Calculated properties

monoclinic Y2PdGa (P21/m, #11), Zn substitutional on Pd, 1 out of 8 | HSE06 | substitution energy 1.38 eV
tetragonal In2GaTe2Se (I4mm, #107), neutral Te vacancy (next to 4 Ga and 2 In), periodic cell with 30 atoms | MS1 | density of states within about 0.4 eV of the Fermi level 0.315 states/eV per atom